DFT results

Within DFT-HSE06, a (11-24) slab of AgO<sub>6</sub>SbTe [P-31c, no. 163] (terminated by O over AgSbTeO<sub>4</sub>, from the bulk band edges) is found to have an ionization energy of 7.1 eV.

Interstitial Sm in FOSm [R-3m, no. 166] was studied in r²SCAN with HSE06 band edges (remark: 4f levels left out), where its transition level above valence band (0/-1) equals 5.35 eV and its transition level below conduction band (0/-1) equals 0.89 eV.